formula, symmetry, theory, magnetization M [μB/atom]
lithium uranium oxide Li3UO4, P2/c, r²SCAN, 0.12